Relaxed structures from a DFT study of Ta on Si's site at the Si core of the basal 90° Shockley partial in SiC (P63mc)

They can include metastable forms and reference structures, such as a clean host or a free molecule. Learned potentials proposed many of the starting structures, and made any amorphous part.

The defect in the dipole's cell (C448Si447Ta, charge +2, net moment 1 μB), relaxed in r2SCAN:
896
Lattice="19.5304 -20.1947 -1.4829 17.7455 20.1947 1.5496 0 0 12.3107" pbc="T T T"
C 7.012 -2.979 -0.085
C 28.086 -2.634 -0.094
Si 5.336 -2.253 -0.104
C 19.107 -17.968 -0.035
Si 20.908 -17.344 -0.036
C 20.985 -15.45 -0.011
C 15.695 -15.418 -0.014
Si 17.47 -14.795 -0.008
Si 22.779 -14.828 -0.004
C 17.5 -12.905 0.013
C 22.814 -12.922 0.022
Si 15.738 -12.271 0.015
Si 21.042 -12.287 0.021
Si 26.389 -12.318 0.046
C 10.428 -10.414 0.024
C 15.735 -10.395 0.033
C 21.05 -10.392 0.04
Si 13.962 -9.775 0.033
Si 19.27 -9.76 0.041
Si 24.616 -9.754 0.049
C 8.647 -7.951 0.005
Si 10.419 -7.354 0.038
C 31.821 -5.324 0.021
Si 6.936 -4.851 -0.033
Si 28.156 -4.617 0.012
C 33.767 -2.813 -0.018
Si 32.024 -2.148 -0.043
C 26.398 -10.397 0.052
C 13.939 -7.899 0.052
C 19.247 -7.864 0.06
C 24.61 -7.834 0.065
C 29.973 -7.821 0.054
Si 15.693 -7.257 0.061
Si 21.016 -7.234 0.066
Si 26.391 -7.192 0.065
C 10.411 -5.507 0.062
C 15.642 -5.375 0.085
C 20.963 -5.341 0.087
C 26.369 -5.263 0.079
Si 12.137 -4.817 0.085
Si 17.387 -4.728 0.09
Si 22.727 -4.699 0.093
C 12.083 -2.933 0.133
C 17.274 -2.835 0.114
C 22.613 -2.801 0.119
Si 15.477 -2.218 0.124
Si 20.782 -2.189 0.115
Si 26.155 -2.085 0.117
C 20.583 -0.304 0.131
Si 18.767 0.324 0.125
Si 10.32 -2.407 0.156
C 15.255 -0.333 0.152
Si 13.426 0.279 0.198
Si 24.037 0.373 0.191
C 25.835 -0.229 0.291
C 9.897 -0.573 0.453
C 8.31 -0.558 1.1
C 29.672 -0.132 1.31
C 4.439 -2.875 1.447
Si 7.891 -2.391 1.441
Si 2.718 -2.213 1.45
C 2.932 -0.318 1.411
Si 4.763 0.293 1.364
Si 31.467 0.419 1.436
C 4.94 2.184 1.429
Si 6.78 2.767 1.438
Si 18.255 -17.328 1.508
C 23.658 -15.471 1.531
C 18.331 -15.439 1.527
Si 14.838 -14.77 1.528
Si 20.115 -14.81 1.532
C 14.857 -12.892 1.55
Si 7.766 -7.348 1.537
C 7.78 -5.494 1.52
C 31.135 -2.794 1.524
Si 34.691 -2.184 1.525
Ta 29.195 -2.099 1.525
C 34.887 -0.289 1.491
Si 36.695 0.337 1.501
C 31.604 2.29 1.502
Si 33.38 2.897 1.514
Si 28.164 3.032 1.527
C 6.821 4.676 1.494
C 28.179 4.872 1.542
Si 29.95 5.46 1.54
Si 10.43 10.432 1.545
C 15.801 12.31 1.529
C 21.1 12.284 1.533
Si 17.588 12.93 1.526
Si 22.872 12.888 1.534
Si 12.248 12.963 1.526
C 17.647 14.825 1.504
C 22.909 14.764 1.51
Si 14.115 15.48 1.499
Si 19.44 15.452 1.499
C 19.559 17.349 1.468
Si 17.821 17.996 1.468
C 20.151 -12.913 1.555
C 25.488 -12.946 1.577
Si 13.093 -12.266 1.551
Si 18.384 -12.281 1.556
Si 23.712 -12.299 1.567
C 13.087 -10.404 1.568
C 18.387 -10.393 1.576
C 23.723 -10.392 1.583
Si 11.312 -9.803 1.566
Si 16.612 -9.763 1.576
Si 21.939 -9.758 1.583
Si 27.291 -9.754 1.594
C 11.301 -7.944 1.577
C 16.585 -7.875 1.596
C 21.923 -7.853 1.602
C 27.294 -7.815 1.602
Si 13.052 -7.295 1.593
Si 18.348 -7.243 1.603
Si 23.698 -7.218 1.607
Si 29.078 -7.179 1.592
C 13.017 -5.423 1.619
C 18.291 -5.355 1.625
C 23.656 -5.315 1.627
C 29.09 -5.197 1.581
Si 9.542 -4.916 1.602
Si 14.749 -4.751 1.629
Si 20.046 -4.716 1.63
Si 25.428 -4.659 1.632
Si 30.961 -4.689 1.563
C 10.511 2.085 1.648
C 15.938 2.202 1.649
C 21.248 2.229 1.643
C 26.434 2.383 1.634
Si 12.304 2.769 1.647
Si 17.699 2.838 1.638
Si 22.98 2.881 1.642
C 12.238 4.672 1.604
C 17.615 4.726 1.61
C 22.921 4.761 1.608
Si 8.628 5.285 1.561
Si 14.02 5.331 1.603
Si 19.377 5.366 1.605
Si 24.66 5.437 1.594
C 8.636 7.219 1.555
C 13.992 7.24 1.578
C 19.34 7.258 1.582
C 24.643 7.302 1.576
C 29.954 7.323 1.559
Si 12.205 7.861 1.569
Si 17.558 7.879 1.578
Si 22.868 7.897 1.578
Si 28.18 7.928 1.563
C 12.207 9.779 1.55
C 17.551 9.771 1.556
C 22.856 9.767 1.561
Si 15.778 10.405 1.55
Si 21.089 10.398 1.555
Si 26.396 10.384 1.565
C 9.558 -3.086 1.666
C 14.65 -2.859 1.661
C 19.93 -2.821 1.652
C 25.331 -2.755 1.67
Si 12.866 -2.259 1.681
Si 18.119 -2.201 1.654
Si 23.462 -2.162 1.667
C 17.922 -0.316 1.666
C 23.215 -0.282 1.713
Si 16.104 0.31 1.681
Si 21.41 0.34 1.678
C 12.577 -0.377 1.764
Si 10.705 0.186 1.892
Si 26.614 0.539 1.873
Si 7.495 0.207 2.747
Si 28.836 0.566 2.828
C 5.621 -0.359 2.874
C 19.105 -17.969 3.045
Si 20.907 -17.344 3.043
Si 6.936 -4.851 3.045
C 7.013 -2.979 2.993
Si 5.336 -2.253 2.973
C 32.251 -0.261 2.987
Si 2.079 0.322 2.96
Si 34.056 0.356 3.028
C 7.686 2.105 2.967
C 2.243 2.213 2.982
C 29.012 2.402 3.042
Si 4.06 2.826 2.976
Si 30.778 2.955 3.047
Si 5.932 5.331 3.034
C 14.98 14.841 3.045
C 20.291 14.808 3.044
Si 22.073 15.423 3.04
Si 16.788 15.464 3.04
C 16.906 17.363 3.014
C 20.985 -15.451 3.067
C 15.69 -15.423 3.063
Si 17.467 -14.798 3.069
Si 22.779 -14.828 3.074
C 17.499 -12.907 3.091
C 22.814 -12.922 3.1
Si 15.738 -12.272 3.092
Si 21.042 -12.288 3.098
Si 26.389 -12.319 3.123
C 10.428 -10.414 3.101
C 15.735 -10.395 3.111
C 21.05 -10.392 3.118
C 26.398 -10.397 3.129
Si 13.962 -9.776 3.111
Si 19.27 -9.761 3.119
Si 24.615 -9.755 3.127
C 8.647 -7.951 3.082
C 13.939 -7.899 3.129
C 19.246 -7.864 3.138
C 24.609 -7.836 3.142
C 29.973 -7.822 3.13
Si 10.419 -7.354 3.115
Si 15.693 -7.257 3.138
Si 21.016 -7.234 3.144
Si 26.388 -7.194 3.146
C 10.411 -5.507 3.139
C 31.82 -5.323 3.111
Si 28.146 -4.613 3.148
C 33.766 -2.814 3.081
Si 32.021 -2.15 3.076
C 34.212 2.243 3.051
Si 9.546 2.691 3.139
C 9.529 4.627 3.118
C 14.936 4.71 3.148
C 20.276 4.737 3.149
C 25.546 4.831 3.132
C 30.814 4.82 3.073
Si 11.321 5.295 3.133
Si 16.709 5.353 3.144
Si 22.027 5.385 3.143
Si 27.298 5.474 3.09
C 11.311 7.22 3.11
C 16.672 7.252 3.12
C 21.996 7.268 3.12
C 27.295 7.329 3.1
Si 9.531 7.861 3.095
Si 14.885 7.871 3.114
Si 20.219 7.885 3.117
Si 25.519 7.917 3.111
C 9.536 9.789 3.083
C 14.883 9.772 3.093
C 20.208 9.767 3.097
C 25.511 9.774 3.105
Si 13.107 10.412 3.087
Si 18.439 10.403 3.091
Si 23.737 10.388 3.098
C 13.128 12.327 3.07
C 18.458 12.3 3.069
C 23.739 12.26 3.078
Si 14.925 12.941 3.065
Si 20.236 12.919 3.068
C 15.642 -5.375 3.163
C 20.961 -5.341 3.165
C 26.364 -5.27 3.161
Si 12.137 -4.817 3.162
Si 17.387 -4.727 3.168
Si 22.725 -4.699 3.173
C 12.083 -2.933 3.21
C 17.275 -2.835 3.192
C 22.609 -2.802 3.203
C 28.062 -2.643 3.192
Si 10.32 -2.407 3.234
Si 15.478 -2.218 3.202
Si 20.779 -2.189 3.196
Si 26.162 -2.089 3.235
C 15.256 -0.333 3.229
C 20.574 -0.304 3.213
Si 18.764 0.324 3.205
C 13.246 2.171 3.199
C 18.605 2.215 3.182
C 23.865 2.259 3.186
Si 15.018 2.818 3.183
Si 20.352 2.854 3.177
Si 25.563 2.976 3.168
Si 13.426 0.279 3.276
Si 24.032 0.372 3.264
C 25.834 -0.226 3.368
C 9.897 -0.573 3.53
C 8.31 -0.558 4.178
C 29.625 -0.202 4.386
Si 4.763 0.293 4.442
C 4.44 -2.875 4.525
Si 7.891 -2.391 4.519
Si 2.719 -2.213 4.528
C 2.933 -0.318 4.489
Si 31.418 0.392 4.508
C 4.94 2.184 4.506
Si 6.781 2.767 4.515
C 19.559 17.35 4.547
Si 17.82 17.996 4.549
C 18.007 19.893 4.524
Si 18.25 -17.329 4.585
C 23.658 -15.471 4.608
C 18.328 -15.441 4.605
Si 14.836 -14.771 4.605
Si 20.113 -14.811 4.609
C 14.856 -12.893 4.627
C 20.15 -12.913 4.633
Si 13.092 -12.267 4.628
Si 18.383 -12.282 4.633
Si 23.712 -12.298 4.645
C 13.087 -10.405 4.646
Si 11.313 -9.803 4.643
Si 7.767 -7.348 4.615
C 7.78 -5.494 4.598
Si 30.926 -4.671 4.643
C 30.996 -2.762 4.603
Si 34.688 -2.185 4.613
Si 29.203 -2.06 4.619
C 34.877 -0.29 4.577
Si 36.691 0.337 4.583
C 31.588 2.275 4.577
Si 33.368 2.888 4.59
Si 28.163 3.033 4.601
C 6.821 4.676 4.571
C 28.179 4.872 4.617
Si 8.628 5.285 4.639
Si 29.95 5.459 4.616
C 8.636 7.219 4.633
C 29.954 7.322 4.637
Si 12.204 7.861 4.647
Si 28.18 7.927 4.64
C 12.207 9.779 4.628
C 17.551 9.771 4.634
C 22.857 9.766 4.639
Si 10.43 10.432 4.621
Si 15.778 10.405 4.628
Si 21.089 10.398 4.633
Si 26.397 10.383 4.643
C 15.801 12.31 4.608
C 21.1 12.283 4.611
Si 17.588 12.93 4.605
Si 22.872 12.888 4.612
Si 12.247 12.963 4.608
C 17.647 14.825 4.583
C 22.909 14.764 4.588
Si 14.114 15.48 4.584
Si 19.44 15.452 4.578
C 25.488 -12.946 4.654
C 18.387 -10.394 4.653
C 23.723 -10.392 4.662
Si 16.612 -9.763 4.654
Si 21.939 -9.758 4.661
Si 27.29 -9.755 4.673
C 11.301 -7.944 4.654
C 16.585 -7.875 4.674
C 21.923 -7.853 4.68
C 27.293 -7.823 4.68
Si 13.052 -7.295 4.67
Si 18.347 -7.243 4.68
Si 23.698 -7.218 4.685
Si 29.078 -7.186 4.672
C 13.017 -5.423 4.697
C 18.29 -5.356 4.703
C 23.654 -5.316 4.706
C 29.09 -5.246 4.662
Si 9.542 -4.916 4.679
Si 14.749 -4.751 4.707
Si 20.046 -4.716 4.709
Si 25.425 -4.658 4.714
C 9.558 -3.086 4.744
C 14.65 -2.859 4.739
C 19.929 -2.822 4.733
Si 18.118 -2.202 4.733
C 17.92 -0.316 4.747
C 10.511 2.085 4.726
C 15.938 2.202 4.727
C 21.248 2.229 4.721
C 26.43 2.391 4.706
Si 12.304 2.769 4.725
Si 17.698 2.838 4.717
Si 22.98 2.882 4.716
C 12.238 4.672 4.681
C 17.615 4.726 4.688
C 22.922 4.761 4.686
Si 14.02 5.331 4.681
Si 19.377 5.366 4.683
Si 24.661 5.435 4.67
C 13.992 7.24 4.656
C 19.34 7.258 4.66
C 24.644 7.301 4.654
Si 17.558 7.879 4.655
Si 22.868 7.897 4.655
C 25.315 -2.755 4.761
Si 12.866 -2.259 4.759
Si 23.459 -2.163 4.751
C 12.577 -0.377 4.841
C 23.213 -0.281 4.79
Si 16.103 0.31 4.76
Si 21.407 0.341 4.756
Si 26.609 0.549 4.932
Si 10.705 0.186 4.97
Si 7.495 0.207 5.824
Si 28.817 0.56 5.864
C 5.622 -0.36 5.952
Si 2.079 0.322 6.037
C 7.687 2.105 6.045
C 19.103 -17.969 6.121
Si 20.906 -17.344 6.12
C 20.984 -15.451 6.144
C 15.687 -15.423 6.142
Si 17.466 -14.798 6.147
Si 6.936 -4.851 6.122
C 7.013 -2.979 6.071
C 33.733 -2.809 6.149
Si 5.337 -2.253 6.051
Si 31.967 -2.156 6.138
C 32.211 -0.264 6.071
Si 34.036 0.356 6.109
C 2.243 2.213 6.059
C 34.202 2.241 6.129
C 29.009 2.394 6.115
Si 4.06 2.826 6.054
Si 30.77 2.953 6.118
C 30.812 4.818 6.149
Si 5.932 5.331 6.112
C 13.128 12.327 6.149
C 18.459 12.299 6.147
Si 14.924 12.94 6.145
Si 20.236 12.918 6.145
C 14.98 14.84 6.126
C 20.291 14.807 6.122
Si 22.073 15.423 6.118
Si 16.786 15.464 6.12
C 16.904 17.363 6.096
Si 22.778 -14.828 6.151
C 17.498 -12.908 6.168
C 22.814 -12.922 6.178
Si 15.737 -12.273 6.169
Si 21.042 -12.288 6.176
Si 26.389 -12.319 6.201
C 10.428 -10.414 6.179
C 15.735 -10.396 6.189
C 21.05 -10.392 6.196
C 26.398 -10.399 6.207
Si 13.962 -9.776 6.188
Si 19.27 -9.761 6.196
Si 24.617 -9.754 6.205
C 8.647 -7.951 6.16
C 13.939 -7.899 6.207
C 19.247 -7.864 6.216
C 24.612 -7.833 6.22
C 29.973 -7.829 6.208
Si 10.419 -7.354 6.193
Si 15.693 -7.257 6.216
Si 21.016 -7.234 6.222
Si 26.394 -7.189 6.222
C 10.411 -5.507 6.217
C 15.641 -5.375 6.241
C 20.962 -5.341 6.243
C 26.377 -5.26 6.236
C 31.811 -5.317 6.183
Si 12.137 -4.817 6.24
Si 17.386 -4.728 6.246
Si 28.172 -4.594 6.198
C 28.16 -2.612 6.173
Si 9.546 2.691 6.217
Si 25.565 2.979 6.237
C 9.529 4.626 6.196
C 14.936 4.71 6.226
C 20.276 4.737 6.227
C 25.548 4.831 6.211
Si 11.321 5.295 6.211
Si 16.708 5.353 6.222
Si 22.028 5.385 6.22
Si 27.301 5.473 6.167
C 11.311 7.22 6.188
C 16.672 7.252 6.197
C 21.997 7.267 6.198
C 27.296 7.327 6.178
Si 9.531 7.861 6.172
Si 14.885 7.871 6.192
Si 20.219 7.885 6.195
Si 25.519 7.917 6.189
C 9.537 9.788 6.161
C 14.883 9.772 6.171
C 20.208 9.767 6.175
C 25.511 9.773 6.183
Si 13.107 10.411 6.165
Si 18.439 10.403 6.169
Si 23.737 10.388 6.175
C 23.739 12.259 6.156
Si 22.726 -4.698 6.252
C 12.083 -2.933 6.288
C 17.273 -2.835 6.27
C 22.608 -2.801 6.285
Si 10.32 -2.407 6.311
Si 15.477 -2.218 6.28
Si 20.779 -2.189 6.276
Si 26.211 -2.093 6.286
C 15.254 -0.333 6.307
C 20.578 -0.304 6.293
Si 18.764 0.324 6.284
Si 24.026 0.377 6.335
C 13.246 2.171 6.277
C 18.606 2.215 6.26
C 23.868 2.261 6.263
Si 15.018 2.818 6.261
Si 20.353 2.854 6.255
C 25.839 -0.226 6.433
Si 13.426 0.279 6.354
C 9.897 -0.573 6.608
C 8.31 -0.558 7.256
C 29.534 -0.194 7.473
Si 4.764 0.293 7.519
C 4.441 -2.876 7.602
Si 7.891 -2.391 7.597
Si 2.72 -2.213 7.605
C 2.934 -0.318 7.566
C 34.876 -0.291 7.646
Si 31.406 0.408 7.594
C 4.94 2.184 7.584
Si 6.781 2.767 7.593
C 6.821 4.676 7.649
C 19.559 17.349 7.625
Si 17.82 17.996 7.627
C 18.009 19.892 7.601
Si 18.251 -17.329 7.662
C 23.658 -15.471 7.686
C 18.328 -15.44 7.682
Si 14.836 -14.771 7.685
Si 20.113 -14.811 7.687
C 14.856 -12.893 7.705
C 20.15 -12.913 7.71
C 25.488 -12.946 7.732
Si 13.092 -12.266 7.706
Si 18.384 -12.281 7.711
Si 23.712 -12.298 7.722
C 13.087 -10.404 7.723
C 18.387 -10.394 7.731
C 23.724 -10.391 7.739
Si 11.312 -9.803 7.721
Si 16.612 -9.763 7.731
Si 21.94 -9.757 7.738
Si 27.29 -9.755 7.75
C 11.301 -7.944 7.732
Si 7.767 -7.348 7.693
Si 13.052 -7.295 7.748
Si 29.078 -7.184 7.745
C 7.78 -5.494 7.676
C 29.091 -5.243 7.733
Si 30.922 -4.667 7.718
C 30.988 -2.754 7.686
Si 34.675 -2.186 7.68
Si 29.192 -2.074 7.664
Si 36.69 0.336 7.656
C 31.578 2.282 7.657
Si 33.365 2.89 7.669
Si 28.172 3.027 7.672
C 28.179 4.865 7.696
Si 8.628 5.285 7.716
Si 24.662 5.435 7.749
Si 29.95 5.457 7.693
C 8.636 7.219 7.71
C 13.992 7.239 7.734
C 19.34 7.258 7.737
C 24.644 7.3 7.732
C 29.953 7.32 7.714
Si 12.205 7.86 7.725
Si 17.558 7.879 7.733
Si 22.868 7.897 7.733
Si 28.18 7.927 7.717
C 12.207 9.777 7.706
C 17.551 9.771 7.712
C 22.857 9.766 7.717
Si 10.431 10.43 7.7
Si 15.778 10.405 7.706
Si 21.089 10.397 7.71
Si 26.397 10.383 7.72
C 15.801 12.309 7.686
C 21.101 12.283 7.688
Si 17.588 12.93 7.683
Si 22.873 12.888 7.689
Si 12.243 12.968 7.685
C 17.647 14.824 7.661
C 22.91 14.764 7.666
Si 14.103 15.482 7.659
Si 19.44 15.451 7.656
C 16.585 -7.875 7.752
C 21.925 -7.852 7.757
C 27.294 -7.822 7.757
Si 18.347 -7.243 7.758
Si 23.701 -7.216 7.762
C 13.017 -5.423 7.775
C 18.29 -5.356 7.78
C 23.661 -5.312 7.782
Si 9.542 -4.916 7.757
Si 14.749 -4.751 7.784
Si 20.045 -4.716 7.786
Si 25.437 -4.655 7.786
C 9.558 -3.086 7.822
C 14.649 -2.859 7.817
C 19.925 -2.822 7.81
C 25.35 -2.748 7.825
Si 12.865 -2.259 7.837
Si 18.116 -2.202 7.81
Si 23.476 -2.164 7.823
C 17.919 -0.316 7.824
Si 16.103 0.31 7.837
Si 21.413 0.341 7.835
C 10.511 2.085 7.804
C 15.938 2.202 7.805
C 21.252 2.229 7.799
C 26.438 2.383 7.784
Si 12.304 2.769 7.803
Si 17.698 2.838 7.794
Si 22.983 2.884 7.795
C 12.238 4.672 7.759
C 17.615 4.726 7.766
C 22.923 4.761 7.764
Si 14.02 5.33 7.758
Si 19.377 5.367 7.761
C 12.577 -0.377 7.919
C 23.233 -0.28 7.872
Si 10.705 0.186 8.047
Si 26.553 0.558 7.971
Si 7.495 0.207 8.902
C 5.622 -0.36 9.03
Si 28.897 0.576 9.021
C 7.013 -2.979 9.148
Si 5.337 -2.253 9.129
C 32.223 -0.261 9.136
Si 2.08 0.322 9.113
C 7.687 2.105 9.122
C 2.243 2.213 9.136
Si 4.06 2.826 9.131
C 19.106 -17.968 9.197
Si 20.908 -17.344 9.197
C 20.985 -15.451 9.222
C 15.69 -15.422 9.219
Si 17.468 -14.797 9.225
Si 22.779 -14.828 9.229
C 17.499 -12.907 9.246
Si 15.738 -12.272 9.247
C 8.647 -7.951 9.238
Si 6.936 -4.851 9.2
C 33.736 -2.809 9.225
C 28.172 -2.619 9.228
Si 31.974 -2.153 9.205
Si 34.042 0.355 9.177
C 34.204 2.241 9.204
C 29 2.398 9.205
Si 30.776 2.957 9.207
C 30.809 4.819 9.23
Si 5.932 5.33 9.189
Si 27.301 5.475 9.246
Si 9.531 7.861 9.25
C 9.536 9.787 9.239
C 14.883 9.772 9.248
Si 13.106 10.412 9.242
Si 18.439 10.403 9.247
C 13.127 12.328 9.225
C 18.459 12.299 9.225
C 23.74 12.259 9.234
Si 14.923 12.941 9.22
Si 20.237 12.918 9.223
C 14.977 14.841 9.2
C 20.292 14.807 9.199
Si 22.074 15.422 9.195
Si 16.784 15.464 9.195
C 16.897 17.364 9.169
C 22.814 -12.922 9.255
Si 21.042 -12.287 9.253
Si 26.389 -12.319 9.279
C 10.428 -10.414 9.257
C 15.735 -10.395 9.266
C 21.05 -10.392 9.273
C 26.398 -10.398 9.285
Si 13.962 -9.776 9.266
Si 19.27 -9.76 9.274
Si 24.617 -9.753 9.282
C 13.939 -7.899 9.284
C 19.247 -7.864 9.293
C 24.613 -7.833 9.297
C 29.974 -7.829 9.284
Si 10.419 -7.354 9.27
Si 15.693 -7.257 9.293
Si 21.017 -7.234 9.299
Si 26.394 -7.188 9.298
C 10.411 -5.507 9.295
C 15.641 -5.375 9.319
C 20.962 -5.341 9.32
C 26.38 -5.26 9.313
C 31.812 -5.316 9.259
Si 12.137 -4.817 9.318
Si 17.386 -4.728 9.324
Si 22.727 -4.699 9.326
Si 28.177 -4.597 9.267
C 17.273 -2.835 9.348
Si 20.78 -2.19 9.349
C 18.606 2.215 9.337
C 23.875 2.263 9.341
Si 9.546 2.691 9.294
Si 15.018 2.818 9.338
Si 20.354 2.854 9.332
Si 25.572 2.977 9.335
C 9.528 4.626 9.274
C 14.936 4.71 9.303
C 20.277 4.738 9.304
C 25.55 4.829 9.288
Si 11.321 5.294 9.288
Si 16.708 5.353 9.299
Si 22.028 5.385 9.298
C 11.311 7.219 9.266
C 16.672 7.252 9.275
C 21.997 7.267 9.276
C 27.296 7.328 9.254
Si 14.885 7.871 9.269
Si 20.219 7.885 9.273
Si 25.519 7.917 9.266
C 20.208 9.767 9.253
C 25.511 9.774 9.26
Si 23.737 10.388 9.253
C 12.083 -2.933 9.366
C 22.609 -2.802 9.352
Si 10.32 -2.407 9.389
Si 15.476 -2.218 9.358
Si 26.235 -2.099 9.359
C 15.254 -0.333 9.385
C 20.579 -0.305 9.368
Si 13.425 0.279 9.431
Si 18.765 0.324 9.36
Si 24.05 0.386 9.415
C 13.246 2.171 9.354
C 25.926 -0.22 9.521
C 9.897 -0.573 9.686
C 8.31 -0.558 10.333
C 2.933 -0.318 10.643
C 29.622 -0.195 10.556
Si 4.763 0.293 10.596
Si 18.256 -17.328 10.739
C 4.44 -2.875 10.679
Si 7.891 -2.391 10.674
Si 2.719 -2.213 10.682
Si 34.691 -2.185 10.749
Si 29.222 -2.06 10.7
C 34.882 -0.29 10.719
Si 36.693 0.337 10.731
Si 31.434 0.4 10.671
C 4.94 2.184 10.661
C 31.588 2.28 10.736
Si 6.781 2.767 10.67
Si 33.371 2.891 10.747
C 6.821 4.676 10.727
C 17.647 14.824 10.737
C 22.91 14.764 10.743
Si 14.104 15.482 10.735
Si 19.44 15.451 10.732
C 19.559 17.349 10.7
Si 17.821 17.996 10.7
C 18.009 19.892 10.675
C 23.658 -15.471 10.763
C 18.331 -15.439 10.76
Si 14.839 -14.768 10.763
Si 20.115 -14.81 10.764
C 14.857 -12.89 10.783
C 20.151 -12.913 10.788
C 25.488 -12.946 10.81
Si 13.093 -12.265 10.785
Si 18.384 -12.28 10.789
Si 23.712 -12.298 10.8
C 13.087 -10.403 10.801
C 18.387 -10.393 10.808
C 23.723 -10.391 10.816
Si 11.312 -9.802 10.799
Si 16.612 -9.763 10.809
Si 21.939 -9.758 10.816
Si 27.29 -9.755 10.827
C 11.301 -7.944 10.81
C 16.585 -7.875 10.829
C 21.924 -7.853 10.835
C 27.294 -7.822 10.834
Si 7.767 -7.348 10.77
Si 13.052 -7.295 10.825
Si 18.348 -7.243 10.835
Si 23.7 -7.217 10.839
Si 29.079 -7.187 10.82
C 7.78 -5.494 10.754
C 29.094 -5.245 10.807
Si 9.542 -4.916 10.835
Si 30.929 -4.671 10.795
C 31.005 -2.759 10.767
Si 28.163 3.041 10.77
C 12.238 4.672 10.837
C 17.615 4.726 10.843
C 22.923 4.76 10.841
C 28.179 4.876 10.775
Si 8.628 5.285 10.794
Si 14.02 5.33 10.836
Si 19.377 5.366 10.838
Si 24.662 5.435 10.828
Si 29.95 5.461 10.775
C 8.636 7.219 10.788
C 13.992 7.239 10.811
C 19.34 7.258 10.815
C 24.645 7.3 10.809
C 29.954 7.323 10.793
Si 12.205 7.86 10.802
Si 17.558 7.879 10.811
Si 22.868 7.897 10.811
Si 28.18 7.928 10.796
C 12.207 9.777 10.783
C 17.551 9.771 10.789
C 22.857 9.766 10.795
Si 10.431 10.43 10.776
Si 15.778 10.405 10.783
Si 21.089 10.397 10.788
Si 26.396 10.384 10.798
C 15.801 12.309 10.762
C 21.101 12.283 10.766
Si 17.588 12.93 10.759
Si 22.873 12.888 10.767
Si 12.244 12.968 10.76
C 13.017 -5.423 10.853
C 18.291 -5.356 10.858
C 23.657 -5.314 10.858
Si 14.749 -4.751 10.862
Si 20.046 -4.716 10.863
Si 25.43 -4.657 10.857
C 9.558 -3.086 10.899
C 14.649 -2.859 10.894
C 19.929 -2.822 10.886
C 25.327 -2.75 10.882
Si 12.865 -2.259 10.914
Si 18.118 -2.202 10.887
Si 23.467 -2.165 10.89
C 17.92 -0.316 10.9
C 23.24 -0.281 10.938
Si 16.103 0.31 10.914
Si 21.417 0.342 10.905
C 10.511 2.085 10.881
C 15.938 2.202 10.882
C 21.252 2.229 10.875
C 26.435 2.39 10.875
Si 12.304 2.769 10.88
Si 17.699 2.838 10.872
Si 22.984 2.882 10.877
C 12.577 -0.377 10.997
Si 10.705 0.186 11.125
Si 26.629 0.555 11.131
Si 7.495 0.207 11.98
Si 28.837 0.583 12.047
C 5.621 -0.359 12.107
C 32.251 -0.26 12.216
Si 2.079 0.322 12.19
C 7.686 2.105 12.2
C 2.243 2.214 12.214
Si 4.06 2.826 12.208
C 16.906 17.363 12.243
Si 34.059 0.357 12.256
C 34.212 2.243 12.282
C 29.017 2.412 12.278
Si 30.779 2.96 12.283
C 30.816 4.823 12.307
Si 5.932 5.331 12.267
Si 27.298 5.476 12.326
C 11.311 7.22 12.343
C 27.295 7.329 12.333
Si 9.531 7.861 12.328
Si 14.885 7.871 12.347
Si 25.519 7.917 12.345
C 9.537 9.789 12.317
C 14.883 9.772 12.326
C 20.208 9.767 12.33
C 25.511 9.774 12.338
Si 13.107 10.411 12.318
Si 18.439 10.403 12.324
Si 23.737 10.388 12.331
C 13.128 12.327 12.3
C 18.459 12.299 12.302
C 23.739 12.259 12.311
Si 14.925 12.94 12.297
Si 20.236 12.918 12.3
C 14.98 14.84 12.275
C 20.291 14.807 12.276
Si 22.073 15.423 12.273
Si 16.787 15.464 12.271
C 13.246 2.171 12.432
C 18.606 2.215 12.414
C 23.867 2.259 12.421
Si 9.546 2.691 12.372
Si 15.018 2.818 12.416
Si 20.353 2.853 12.41
Si 25.564 2.977 12.41
C 9.528 4.626 12.351
C 14.936 4.71 12.381
C 20.277 4.737 12.381
C 25.546 4.832 12.368
Si 11.321 5.295 12.366
Si 16.709 5.353 12.377
Si 22.028 5.385 12.376
C 16.672 7.252 12.353
C 21.997 7.267 12.353
Si 20.219 7.885 12.35
C 18.009 19.893 13.753
